1. P at the fcc Cu Σ27(115)[1-10] symmetric tilt grain boundary, one segregated atom for every 1.00 nm² of boundary: r2SCAN (remark: not checked against measurements) segregation energy to the free surface, referenced to a substitutional solute in bulk Cu, most favourable site on either fracture surface (negative favours segregation) -1.34 eV
2. additional lithium atom in the amorphous Ta50C25N25 matrix, relaxed from the largest voids, site-averaged: r2SCAN (remark: not checked against measurements; a learned potential made the glass; the glass settled further at some sites) solution energy referenced to bulk Li -0.53 eV
3. aqueous conversion of [Cu(C2H6O2)(H2O)2]⁺ (distorted T-shaped, singlet, ligand bound by 1 alcohol OH, protonated at alcohol O and coordinated alcohol O) to [Cu(C2H6O2)(H2O)]⁺ (T-shaped, singlet, ligand bound by 2 alcohol OH, protonated at coordinated alcohol O ×2), balanced by liquid water; ligand, in any protonation state: ethylene glycol: ωB97M-V/SMD//B3LYP-D4 with no outer waters (remark: not checked against measurements) ΔG° at 25 °C -7.0 kJ mol⁻¹
4. pristine CoSi2(111) terminated by a complete Si–Co–Si triple layer, C atom (bonded to 3 H and In; one of 3 alike) of intact adsorbed InMe3, adsorption density 0.91 nm⁻²: r2SCAN ΔSCF on r2SCAN+rVV10 geometries (remark: not checked against measurements; at best metastable, as a reacted form is lower) C 1s CLS (ref.: C bonded to 3 H and In in InMe3 gas, WF of adsorbate-free surface added) -2.23 eV, initial-state part of the C 1s shift (relative to C bonded to 3 H and In in gaseous InMe3, after adding the adsorbate-free surface's work function) 0.09 eV, final-state (screening) part of the C 1s shift (relative to C bonded to 3 H and In in gaseous InMe3, after adding the adsorbate-free surface's work function) -2.32 eV